First-principles data

In experiments on MnTe (hexagonal, P63/mmc), the optical gap is 1.35 eV (80 K, optical absorption).
Q: What does PW91 give for manganese telluride (MnTe) (space group P63/mmc, #194) (remark: not the ground state)?
A: The calculated energy band gap is 0.00 eV.

Task: estimate the rev-vdW-DF2 result for rhombohedral graphite (C) (space group R-3m) (+1.5% biaxial strain in the (0001) plane, other dimensions held).
Answer: lowest q = 0 optical phonon frequency ν_opt (minus sign if imaginary) 854.5 cm⁻¹

Task: estimate the MACE-MPA-0 (machine-learned potential) result for Pb3GeS2Te2 (space group P4/mmm, #123).
Answer: average volume per atom 29.9 Å^3/atom

Task: estimate the TPSS result for Pb5C4Ge (space group Imm2, #44).
Answer: N(E) within ~0.2 eV of EF 0.106 states/eV per atom